Simulation summary

We ran r2SCAN on an O atom (bonded to 3 In and 1 Ga; 3.17 Å from the defect) at an O vacancy (charge +2; the missing O was bonded to 1 In, 1 Ga and 2 Zn; nearest metals In at 2.2 Å, Zn at 2.3 Å, Ga at 2.5 Å, Zn at 2.6 Å and In at 3.6 Å) in a-In–Ga–Zn–O with cation ratio In:Ga:Zn = 3:2:1 (remark: not checked against measurements; a learned potential made the glass; includes a lasting rearrangement of the glass; without the cell's charged background, about 0.2 eV higher per unit of positive charge; with the core hole its sign may differ) and found that its O 1s binding energy shift in the initial-state approximation, relative to the O mean in the pristine film is 0.62 eV and its O 1s BE shift (initial state only, same atom, defective minus pristine) is 0.11 eV.
We ran TASK on r2SCAN geometries on In-doped wurtzite CdS (P6₃mc) with In on 1.39% of the Cd sites (2.8×10²⁰ cm⁻³) (periodic array of neutral dopants, at the undoped r2SCAN+rVV10 lattice, no spin-orbit coupling) (remark: the same calculation in HSE06 missed its lab check) and found that its rigid-band blue shift of the absorption edge of the undoped host at the same electron density is 0.664 eV, its optical effective mass for the same electron doping modeled by a rigid Fermi-level shift in the undoped host is 0.332 m_0 and its unscreened plasmon energy of the undoped host at matched electron density in the rigid-band approximation (RBA) is 1.07 eV.
When a Ga atom (with a share of the trapped electrons; neighbours O at 1.92, 2.01, 2.04 and 2.11 Å; nearest metal Zn at 2.73 Å; 1.56 Å from the defect) at an O vacancy (charge 0; the missing O was bonded to 2 Ga and 1 Zn; nearest metals Ga at 1.6 Å, Zn at 1.7 Å, Ga at 2.2 Å, Ga at 2.6 Å and In at 3.3 Å) in a-In–Ga–Zn–O with cation ratio In:Ga:Zn = 1:4:1 is calculated with r2SCAN (remark: not checked against measurements; a learned potential made the glass; with the core hole its sign may differ), the Ga 1s binding energy shift in the initial-state approximation, relative to the Ga mean in the pristine film is -0.06 eV and the Ga 1s BE shift (initial state only, same atom, defective minus pristine) is 0.16 eV.
We ran r2SCAN on a defect pair of substitutional Sc on the Ga site and a N interstitial (Sc_{Ga}–N_{i}) in GaN (gallium(III) nitride) (charge +1, Cs symmetry, local vibrational mode: the 2nd highest of 2, in a phonon gap) (remark: its lab check passed, but had no case like this) and found that its harmonic frequency is 390 cm⁻¹, its harmonic vibrational frequency with the defect's ¹⁴N replaced by ¹⁵N is 386 cm⁻¹ and its harmonic LVM frequency (¹⁵N instead of ¹⁴N on one atom 1.26 Å away from the defect nitrogen) is 386 cm⁻¹.
When MoO2Br2 + In(CH3)3 → MoO2(CH3)Br + In(CH3)2Br (gas-phase ligand exchange) is calculated with ωB97X-D3(BJ), the entropy of the singlet-path transition state relative to the isolated reactants at 298 K and 1 bar is -194.4 J/(mol K) and the ΔZPE‡ (singlet path, relative to separated reactants) is 5.1 kJ mol⁻¹.
We ran PBEsol ΔSCF on r2SCAN+rVV10 geometries on a C atom (in C2H6Al; bonded to 3 H and C) of the adsorbed product of the step O-AlEt2* → O-AlHEt* + CH2=CH2 (earlier: AlEt3 monomer binds at O-H and loses Et as C2H6) on α-cristobalite SiO2(101) with 4.9 single silanols per nm² (coverage 0.61 per nm²) (remark: its lab check passed, but had no case like this; the product may have lower forms) and found that its C 1s binding energy (referenced to the vacuum level of the adsorbate-free surface, calibrated to one measured line) is 289.66 eV.
When a C atom (bonded to H and 2 C, and to 3 Co of the surface) of intact adsorbed Pt(MeCp)Me3 on bare Co(0001) (coverage 1.19 per nm²) is calculated with RPBE ΔSCF on r2SCAN+rVV10 geometries (remark: its lab check passed, but had no case like this; at best metastable, as a reacted form is lower), the C 1s core-level binding energy (CLBE, Fermi-level reference, aligned to one measured peak) is 285.30 eV.
When the complex formation equilibrium C6H5N3 + [Zn(C6H5N3)(H2O)5]²⁺ ⇌ [Zn(C6H5N3)2(H2O)4]²⁺ + H2O in aqueous medium (ligand, in any protonation state: benzotriazole) is calculated with r2SCAN-D4/SMD//B3LYP-D4 with 12 explicit outer waters (remark: the same calculation in ωB97M-V/SMD missed its lab check; the method's mean absolute error on like measurements is 2.9 log units; a structure keeps a stray imaginary mode), the log10 K_assoc at T = 25 °C is 3.2.
When O3 on a hydroxylated MgO(111) slab, bridging OH density 13.1 nm⁻² (coverage 1.09 per nm², intact) is calculated with RPBE-D3//r2SCAN+rVV10 (remark: not checked against measurements; its spin isn't that in which it was relaxed; the gap nearly closes, so it's sensitive to the cell and method), the E_slab+ads − E_slab − E_ads,free is -0.77 eV.
We ran G0W0@ωB97X-D3(BJ)//ωB97X-D3(BJ) on gaseous CoCl3 (name: cobalt trichloride) (remark: not checked against measurements) and found that its ionization energy of occupied level 1, counted from the highest, degenerate levels grouped is 11.5 eV, its ionization energy of occupied level 2, counted from the highest, degenerate levels grouped is 11.7 eV, its ionization energy of occupied level 3, counted from the highest, degenerate levels grouped is 12.3 eV, its ionization energy of occupied level 4, counted from the highest, degenerate levels grouped is 12.3 eV, its ionization energy of occupied level 5, counted from the highest, degenerate levels grouped is 12.4 eV and its ionization energy of occupied level 6, counted from the highest, degenerate levels grouped is 12.5 eV.
We ran HSE06 on r2SCAN+rVV10 geometries on Se-doped wurtzite ZnO (8.33% anion substitution) (stress-free, Zn48O44Se4 cell, lowest unconstrained path found for polarization reversal in 48 formula units) (remark: not checked against measurements) and found that its ferroelectric switching barrier is 56.2 meV per formula unit.
When Nb grain-boundary diffusion in the (10-12)[1-210] symmetric tilt GB of HCP Ru is calculated with r2SCAN (remark: this method missed its lab check), the Q ∥ [1-210] (incl. any defect formation) is 3.89 eV, the Q ∥ [10-1-1] (incl. any defect formation) is 4.51 eV, the change in diffusion activation energy from bulk to boundary (direction of lowest activation energy) is -1.17 eV and the effective boundary activation energy with segregation, Q_gb + E_seg, minus the bulk activation energy (lowest-Q direction) is -1.75 eV.
We ran LAK on r2SCAN geometries on a Ga atom (bonded to 5 O; 3.79 Å from the defect) at interstitial H (charge +1; as a hydroxyl; nearest metals Ga at 2.3 Å, Ga at 2.4 Å, Ga at 2.7 Å, Ga at 2.7 Å and Ga at 3.0 Å) in Ga2O3 (amorphous) (remark: such values missed their lab check; a learned potential made the glass; the sign means little, as η is near 1) and found that its quadrupole interaction constant C_Q of the ⁷¹Ga nucleus is -20.2 MHz.
We ran r2SCAN on an In atom (bonded to 5 O at 2.05 to 2.36 Å) in a-In–Ga–Zn–O with cation ratio In:Ga:Zn = 2:1:2 (defect-free, quenched sample 5) (remark: such values missed their lab check, which had only other elements; a learned potential made the glass) and found that its indium-115 quadrupolar coupling C_Q is 201 MHz and its asymmetry η_Q of the quadrupole coupling tensor is 0.50.
When a Si atom (bonded to 1 H at 1.42 Å and 3 N at 1.75 to 1.78 Å; bonded to the added H; 5.7 Å into the amorphous Si3N4 from the interface at the metal face (0001) of Al0.25Ga0.75N) at interstitial H (charge -1; 5.4 Å into the amorphous Si3N4 from the interface at the N face (000-1) of Al0.25Ga0.75N) in a stack of Si3N4/Al0.25Ga0.75N system (polar Al0.25Ga0.75N orientations) is calculated with PBEsol ΔSCF on HSE06 geometries (remark: atoms' shifts narrowly missed their lab check; one small model of the interface; includes a wider rearrangement of the stack; the frozen core made Si's shifts 12% too large in test molecules), the Si 2p XPS peak shift toward higher binding energy from the average position inside the amorphous Si3N4 before the defect is introduced is -1.01 eV, the initial-state part of ΔE_B(Si 2p) w.r.t. the mean E_B of interior sites in amorphous Si3N4 with the defect absent is -0.99 eV and the final-state shift ΔE_FS(Si 2p) vs. the mean line inside a-Si3N4 without the defect is -0.02 eV.
We ran r2SCAN with half a core hole on an O atom (of a hydroxyl; neighbours Ga at 1.92 Å (which has 5 O), In at 2.18 Å (5 O); H at 0.980 Å; 0.98 Å from the defect) at interstitial H (charge +1; as a hydroxyl; nearest metals Ga at 2.5 Å, In at 2.6 Å, Zn at 2.7 Å, Ga at 2.9 Å and Ga at 3.3 Å) in a-In–Ga–Zn–O with cation ratio In:Ga:Zn = 1:3:2 (remark: such values missed their lab check; a learned potential made the glass) and found that its O K-edge onset energy relative to that of the same atom in the defect-free cell is 2.12 eV and its O K-edge XAS centroid shift vs. the same atom in the defect-free structure is 1.09 eV.